Formula, Space group, Case, Functional, E_vac − E_VBM [eV]
(11-20)-oriented K2ClI surface, R-3m, 4.5 Å thick layer, DFT (LDA), 5.77
Mo2Ta2O11, R-3m, "2D sheet, number of layers: 1", PBE+D3(BJ), 8.64
(110)-oriented chalcopyrite BeSiAs2 surface, -, 15.1 Å thick layer, DFT-PBEsol, 5.12
(100)-oriented SrBaF4 surface, P4/nmm, 4.2 Å thick layer, HSE06@PBE, 8.64
(11-20)-oriented wurtzite aluminum phosphide surface, -, 3.9 Å thick layer, DFT (LDA), 5.91
(010)-oriented indium monotelluride surface, C2/m, 8.9 Å thick layer, DFT-PBEsol, 4.99
SiGe2N4, P21/m, "(010) surface, 4.5 Å film", DFT-PBEsol, 6.03
(11-20)-oriented HgPbS2 surface, R3m, 4.1 Å thick layer, DFT-r2SCAN, 5.41